DFT results

In2AlAsSb2 in P3m1, +2% biaxial strain in the (0001) plane | PBEsol | total energy per atom referenced to zero strain: 7.590 meV/atom | mean biaxial stress (tension positive): 1.915 GPa
MoGeSi in I4mm | WC | N(E) within ~0.2 eV of E_F: 0.127 states/eV per atom
MoRu2Al in Fm-3m | PBEsol (remark: without LO-TO splitting) | highest phonon wavenumber at q = 0 (without LO–TO splitting): 319 1/cm
CoMnV2O7 in C2 | PBEsol | enthalpy of formation: -1.93 eV/atom
Hf2TiGeSi4 in Pm, +1.2% uniaxial strain parallel to [010] | PBE | N(E) within ~0.2 eV of E_F: 0.460 states/eV per atom | total energy per atom referenced to zero strain: 1.143 meV/atom | uniaxial normal stress (compression negative): 1.711 GPa
BiSbS3, freestanding sheet | MS2 (remark: doubtful: it includes the strain energy of another functional's geometry) | enthalpy of formation: -0.26 eV/atom
Cd2SeTe in R3m | MACE-MPA-0 (machine-learned potential) | V/N: 33.4 Å3/atom
TiNbGe2 in Cmmm | PBEsol | lattice parameter a: 3.601 Å | cell length b: 4.696 Å | unit-cell parameter c: 7.588 Å | mass per unit volume: 7.402 g/cc | average distance from each atom to its closest neighbor: 2.596 Å | shortest Ti–neighbor distance in the first coordination shell: 2.577 Å
FeMgO2 in C2/m | revPBE (remark: not the ground state) | magnetic moment: 0.00 μ_B/atom
WMoO6 in P4cc, -1% biaxial strain in the (100) plane | CHGNet 0.3.0 (machine-learned potential) (remark: without LO-TO splitting) | highest phonon wavenumber at q = 0 (without LO–TO splitting): 1046 1/cm
Ni4AgCuSb2 in Pm | PBEsol | V/N: 13.8 Å3/atom
SnGeO4 in Pmn21, shear strain of +3.38% between the [001] and [100] directions | PBE | computed E_g (direct): 0.673 eV
NaNbS2 in P63/mmc, -2.4% (10-10) biaxial strain | PBE | lowest ω_opt(Γ) (< 0 if imaginary): 58.05 1/cm
HfNbW2Mo2 in Imm2 | PET-MAD-S 1.6 (machine-learned potential) | K_0: 193 GPa
Sr2ScTaO6 in C2/c | MACE-MPA-0 (machine-learned potential) | V/N: 13.5 Å3/atom
In4AlP5 in Imm2, at 2 GPa | PBE | lattice parameter a: 4.100 Å | cell length b: 20.51 Å | unit-cell parameter c: 5.794 Å | mass per unit volume: 4.369 g/cc | average distance from each atom to its closest neighbor: 2.473 Å | shortest P–neighbor distance in the first coordination shell: 2.365 Å
NaV2S4 in P2/m, in the unit cell of NaCr2S4 | PBE | N(E) within ~0.2 eV of E_F: 0.879 states/eV per atom | spin polarisation in the vicinity of the Fermi level: 92.87 % | maximum local spin moment: 1.480 μB
SnGeSi6 in Pm, -0.75% uniaxial strain parallel to [010] | PBEsol | total energy per atom referenced to zero strain: 0.510 meV/atom | uniaxial normal stress (compression negative): -0.969 GPa
Cd2PI in P3m1, +3% [11-20] uniaxial strain, lateral dimensions fixed | LDA (remark: without LO-TO splitting) | highest phonon wavenumber at q = 0 (without LO–TO splitting): 304 1/cm
BaPbBr6 in R-3m | PBEsol | enthalpy of formation: -1.20 eV/atom
Pb4SSe2Te in Pmm2, -3% biaxial strain in the (001) plane | rev-vdW-DF2 | longest Pb bond length in the first coordination shell: 3.642 Å | ε_zz (z normal to the (001) plane): 2.431 %
Cr4TiVC4 in C2/m | PBE | mass per unit volume: 6.038 g/cc | average distance from each atom to its closest neighbor: 1.976 Å | lattice parameter a: 13.62 Å | cell length b: 2.887 Å | unit-cell parameter c: 5.002 Å | β angle of the conventional unit cell: 97.04 °
trigonal Ge2Sb2Te5 | HSE06@PBE | computed E_g (direct): 0.661 eV; vs experiment: optical gap = 0.5 eV (hexagonal)
Si3Ge7C2 in Cm | r²SCAN | N(E) within ~0.4 eV of E_F: 0.086 states/eV per atom
SbAs in P2/m | PBEsol | mass per unit volume: 6.322 g/cc | average distance from each atom to its closest neighbor: 2.636 Å; vs experiment: SbAs (hexagonal, R-3m): density = 6 g/cm³ (298 K)
rock-salt AgCl in Fm-3m | PBEsol+D3 | computed E_g (direct): 3.343 eV; vs experiment: smallest direct gap = 5.15 eV (single crystal, direct transition at zone centre)
InGaAl2O6 in Cm, +4.5% biaxial strain in the (100) plane | PBEsol (remark: doubtful) | directionally averaged hole effective mass (harmonic mean): 2.977 m₀
Ba2Mn2Sb2O in P63/mmc, -1.5% uniaxial strain parallel to [0001] | PBE | spin polarisation in the vicinity of the Fermi level: -22.04 % | maximum local spin moment: 4.135 μB | total energy per atom referenced to zero strain: 1.183 meV/atom | uniaxial normal stress (compression negative): -0.828 GPa
CuZnAlAs2 in Pmmm | PBE | V/N: 20.2 Å3/atom
Sr2TiPbO6 in P4/mmm, at 2.5 GPa | PBEsol | V/N: 13.2 Å3/atom
Hf4TiC2N3 in R3m, +1.5% uniaxial strain parallel to [0001] | PW91 | N(E) within ~0.2 eV of E_F: 0.263 states/eV per atom
Be15Ti6Co8 in Fm-3m | PBE | enthalpy of formation: -0.33 eV/atom